DFT results

With PET-OMAD-S (machine-learned potential), we obtain for TaNb<sub>2</sub>Au<sub>6</sub>Al<sub>3</sub> (space group Cmmm, orthorhombic) a ΔH<sub>f</sub> of -0.25 eV/atom.
Calculations on ordered Sc<sub>2</sub>Hf<sub>0.5</sub>Zr<sub>0.5</sub>N<sub>2</sub> (space group C2/m, monoclinic) with GGA-PBEsol yield a polycrystalline P-wave velocity of 7.149 km/s, a transverse elastic wave velocity in the polycrystal of 4.243 km/s and a Debye characteristic temperature from elastic data of 584.0 K.
With HSE12s, we obtain for CaZrBi2 (space group R-3m) (+2.4% uniaxial strain along [1-100]) a V/N of 30.2 Å³ per atom.
With GGA-PBEsol, we obtain for Al<sub>2</sub>Ga<sub>4</sub>PAs<sub>5</sub> (space group Pmm2, orthorhombic) a reciprocal of the direction-averaged inverse hole effective mass of 0.172 m0, an isotropic shear modulus μ (Hill approximation) of 43.21 GPa, a Hill-averaged Young's modulus of 108.2 GPa, a highest zone-center phonon frequency of the computed cell of 409.5 cm^-1, a ν (Hill average) of 0.253 and an empirical-model Hv of 6.525 GPa.
Calculations on ordered Sn<sub>0.5</sub>Ge<sub>0.5</sub>S<sub>0.5</sub>Se<sub>1.5</sub> (space group P3m1, trigonal) with BEEF-vdW (remark: doubtful: the gap is so narrow that the bands may be crossed or inverted) yield a computed bandgap energy of 0.13 eV.
Calculations on Sc4Se3O4 (space group Amm2) with r²SCAN (remark: doubtful) yield an electron effective mass m* of 0.09 m0.
With r²SCAN, we obtain for B<sub>5</sub>N<sub>3</sub>PAs (space group Imm2, orthorhombic) (remark: without LO-TO splitting) a maximum zone-center phonon frequency (no LO-TO splitting) of 1038 cm^-1.
Calculations on FeIr<sub>4</sub> (space group R-3m, rhombohedral) with r²SCAN+rVV10 yield a DOS near E<sub>F</sub> (about ±0.2 eV) of 0.887 states/eV per atom, a spin polarisation near the Fermi level of -12.60 % and a maximum local spin moment of 3.043 μ_B.